Calculated properties

| Crystal | Space group | Functional | Result |
|---|---|---|---|
| orthorhombic Bi₂HgSe₂Cl₄ | No. 58 | r²SCAN | ε_∞ 6.17; lowest zone-center optical phonon frequency 21 1/cm; maximum phonon frequency ω_max at Γ (with NAC) 259 1/cm; mean polar phonon frequency 32 1/cm |
| monoclinic RbKWO₄ | No. 12 | r²SCAN | ε_∞ 2.56; lowest zone-center optical phonon frequency 19 1/cm; maximum phonon frequency ω_max at Γ (with NAC) 940 1/cm |
| rhombohedral Mg₃WO₆ | No. 146 | r²SCAN | ε_∞ 3.84; lowest zone-center optical phonon frequency 192 1/cm; maximum phonon frequency ω_max at Γ (with NAC) 831 1/cm |
| trigonal lanthanum oxyselenide | No. 164 | r²SCAN | ε_∞ 5.16; lowest zone-center optical phonon frequency 102 1/cm; maximum phonon frequency ω_max at Γ (with NAC) 524 1/cm |
| Co2O3 | R-3c | r²SCAN | ε_∞ 12.29; lowest zone-center optical phonon frequency 283 1/cm; maximum phonon frequency ω_max at Γ (with NAC) 701 1/cm; mean polar phonon frequency 570 1/cm |
| monoclinic CaI₃(SCN) | No. 4 | r²SCAN | ε_∞ 6.08 |
| hexagonal RaLaAgCl₆ | No. 174 | r²SCAN | ε_∞ 3.54 |
| LiPbLaSe3 | Imm2 | r²SCAN | ε_∞ 8.24 |
| tetragonal KNaGa₂Se₄ | No. 97 | r²SCAN | ε_∞ 5.52 |
| NaAlO2 | Pna21 | r²SCAN | ε_∞ 2.49; lowest optic-mode frequency ω_opt,min 128 1/cm; maximum phonon frequency ω_max at Γ (with NAC) 923 1/cm; 1/ε_∞ − 1/ε_0 0.220 |
| elpasolite (dipotassium sodium hexafluoroaluminate) | - | r²SCAN | ε_∞ 1.95; lowest optic-mode frequency ω_opt,min 64 1/cm; maximum phonon frequency ω_max at Γ (with NAC) 666 1/cm; 1/ε_∞ − 1/ε_0 0.350 |
| orthorhombic Rb₃LuGe₃O₉ | No. 19 | r²SCAN | ε_∞ 2.74; lowest zone-center optical phonon frequency 28 1/cm; maximum phonon frequency ω_max at Γ (with NAC) 925 1/cm |
| rhombohedral PbTi(BO₃)₂ | No. 148 | HSE06 | ε_∞ 4.26; lowest zone-center optical phonon frequency 58 1/cm; maximum phonon frequency ω_max at Γ (with NAC) 1393 1/cm |
| rhombohedral lithium hexafluoroaluminate | No. 148 | PBEsol | ε_∞ 2.00; lowest zone-center optical phonon frequency 150 1/cm; maximum phonon frequency ω_max at Γ (with NAC) 706 1/cm; 1/ε_∞ − 1/ε_0 0.379 |
| monoclinic PmTaO₄ | No. 14 | r²SCAN | ε_∞ 4.65; lowest zone-center optical phonon frequency 52 1/cm; maximum phonon frequency ω_max at Γ (with NAC) 863 1/cm; mean polar phonon frequency 139 1/cm |
| rhombohedral Y₃O₄Br | No. 166 | r²SCAN | ε_∞ 3.96; lowest zone-center optical phonon frequency 66 1/cm; maximum phonon frequency ω_max at Γ (with NAC) 658 1/cm; mean polar phonon frequency 80 1/cm |